With HSE06, we obtain for the F_S defect in tetragonal Ag₂InBS₄ (I-4, #82) a (1+/1-) CTL above the VBM of 1.21 eV and a (1+/1-) CTL below the CBM of 0.94 eV.
Calculations on Li on Ga's site next to Sc on Ga's site in wurtzite GaN (P63mc) with r2SCAN yield an acceptor ionization energy (0/1-) of 0.24 eV and a (1-/2-) CTL above the VBM of 0.69 eV.
With r²SCAN+rVV10 with HSE06 band edges, we obtain for the Vac_Bi defect in trigonal Bi₄SnS₇ (P-3m1, #164) (site 2d at 1/3 2/3 0.16) (remark: further charges may be stable) a (2+/1+) CTL above the VBM of 0.31 eV, a (2+/1+) CTL below the CBM of 0.77 eV, a (1+/3-) CTL above the VBM of 0.41 eV and a (1+/3-) CTL below the CBM of 0.66 eV.
Calculations on the F_O defect in sinoite (disilicon dinitride oxide) with HSE06 (remark: further charges may be stable) yield a (1+/1-) CTL above the VBM of 3.92 eV and a (1+/1-) CTL below the CBM of 2.67 eV.